Computed values

With vdW-DF, we obtain for a Ga substitutional on Si (Ga_Si) (site 3 of 4) in orthorhombic HfTiSi4 (space group Amm2) (12.5% Ga-doped) a density of states within about 0.4 eV of the Fermi level of 0.259 states/eV per atom.

Calculations on face-centered cubic elemental rhodium with r²SCAN+rVV10 yield a density of states within about 0.4 eV of the Fermi level of 1.347 states/eV per atom.

With MS2, we obtain for a neutral Mo-on-Ta antisite (Mo_Ta) in rhombohedral TaWMoN3 (space group R3) (calculated in a cell of 24 atoms) a density of states within about 0.4 eV of the Fermi level of 0.488 states/eV per atom.

With PBEsol, we obtain for a neutral In-site vacancy (V_In) (11-fold site) in trigonal Ag2In3 (space group P-3m1) (calculated in a cell of 30 atoms) (remark: doubtful) a density of states within about 0.4 eV of the Fermi level of 0.360 states/eV per atom.

With PBE, we obtain for a Sc substitutional on Hf (Sc_Hf) in tetragonal hafnium(IV) carbide (space group I4/mmm) (12.5% Sc doping, +0.5% biaxial strain in the (001) plane) a density of states within about 0.4 eV of the Fermi level of 0.190 states/eV per atom.

With r²SCAN+rVV10, we obtain for a Ti substitutional on Nb (Ti_Nb) (next to 6 P) in orthorhombic TaNbAsP (space group Pmm2) (25% Ti-doped) (remark: doubtful) a density of states within about 0.4 eV of the Fermi level of 0.281 states/eV per atom.

Calculations on beta-molybdenum digermanide (space group I4/mmm) (biaxially strained by +1% in the (001) plane) with PBE yield a density of states within about 0.4 eV of the Fermi level of 0.240 states/eV per atom.

Calculations on HfNbCrN3 (space group P3m1) with PBEsol (remark: doubtful) yield a density of states within about 0.4 eV of the Fermi level of 0.309 states/eV per atom.

With PBEsol, we obtain for a neutral Si-site vacancy (V_Si) (next to 3 C) in rhombohedral CSi3 (space group R3m) (calculated in a cell of 28 atoms) a density of states within about 0.4 eV of the Fermi level of 0.175 states/eV per atom.

With r²SCAN, we obtain for a neutral N-on-C antisite in HfMoCN (space group P3m1) (36-atom cell) a density of states within about 0.4 eV of the Fermi level of 0.362 states/eV per atom.

Calculations on a neutral Mg-site vacancy (V_Mg) (10-fold site) in rhombohedral Mg4AlSb (space group R-3m) (calculated in a cell of 24 atoms) with PBE (remark: doubtful) yield a density of states within about 0.4 eV of the Fermi level of 0.264 states/eV per atom.

Calculations on NiCu3 (space group C2/m) with PBEsol (remark: doubtful: the average over energy may be far from the value at the Fermi level itself, and can even change the other way) yield a density of states within about 0.4 eV of the Fermi level of 0.523 states/eV per atom.

With LDA, we obtain for SnSb (space group Immm) a density of states within about 0.4 eV of the Fermi level of 0.528 states/eV per atom.

Calculations on pyrite-type ruthenia with PW91 yield a density of states within about 0.4 eV of the Fermi level of 0.486 states/eV per atom.

With PBEsol, we obtain for a Ga substitutional on Si (Ga_Si) in hR3-calcium disilicide (site fraction 1/32) a density of states within about 0.4 eV of the Fermi level of 0.212 states/eV per atom.

Calculations on rhombohedral CSi7 (space group R3m) with GFN1-xTB (tight binding) yield a density of states within about 0.4 eV of the Fermi level of 0.079 states/eV per atom.